Simulation summary

According to HSE06, V3O4 in I41/amd has a mean altermagnetic splitting in HSE06 of 0.083 eV.
According to r2SCAN+DMFT on the frontier bands at 600 K, paramagnetic, LiV2O4 in Fd-3m (bands: r2scan, kelvin: 600) has a paramagnet's gap by DMFT on the frontier bands of 0.0 eV and a paramagnet's lasting local moment along one axis by DMFT on the frontier bands of 1.2 μB.
According to r2SCAN+U, CaFeScO4 in P4/nmm has a magnetic moment of 0.0 μB/atom.
According to r2SCAN, the (111) surface plane of BaGeSb2 in I-42d has a surface energy of 0.4 J/m2.
At the r2SCAN+rVV10 level, the (201) surface plane of SnSe2 in Pa-3 (remark: perhaps lowered by a distortion) shows a surface energy of 0.2 J/m2.
At the r2SCAN level, Fe2Mo3C in P4132 shows a volume of 13 Å³/atom.
At the r2SCAN level, IrCuO2 in R-3m shows a formation energy of -0.6 eV/atom.
At the derived from the RPA on the spins' coupling (on r2SCAN+U's orbitals) level, CrOF in Pmn21 shows a lead of the best antiparallel order over parallel spins by the RPA of 10 meV per magnetic atom.
According to r2SCAN+rVV10, Ni2SbP in Pnma has a density of 7.66 g/cm³, an energy above competing phases of 43 meV/atom, a cohesive energy of 4.40 eV/atom and a states at Fermi level of 0.49 per eV per atom.
At the r2SCAN level, MnMo2Hf in P3m1 shows a density of 10.55 g/cm³, an energy above competing phases of 105 meV/atom, a cohesive energy of 5.24 eV/atom and a states at Fermi level of 0.72 per eV per atom.
According to r2SCAN, SnCd2GeP4 in I-4 has a formation energy of -0.2 eV/atom.
According to r2SCAN, Cr2TiZrAs2 in Pmc21 has a magnetic moment of 0.0 μB/atom.
According to r2SCAN+rVV10, Cd4AsPI2 in I-42m has a shear modulus of 12 GPa and a Young's modulus of 32 GPa.
According to r2SCAN+U, Mn3SiO8 in P2/m has a magnetic moment of 0.0 μB/atom.
At the r2SCAN level, NbIn2O5 in Pbcn shows a density of 6.19 g/cm³, an energy above competing phases of 68 meV/atom and a cohesive energy of 5.38 eV/atom.
At the PBEsol+DMFT at 600 K with a fixed double counting level, Fe4Nb4TaAs4 in I4/m (double counting: fixed, bands: pbesol, kelvin: 600) shows a magnetic ions' share of the states at the poorer edge of the gap by DMFT, taken as 0 if there is no gap or a wide band sets it of 0.00 %.